First-principles data

compound, space group, case, method, remark, solution energy of Bi relative to bulk Bi and N2 [eV]
N1 Nb1, "P-6m2, hexagonal", substitutional Bi on the N site (BiN), PBEsol on r2SCAN geometries, not checked against measurements, 12.52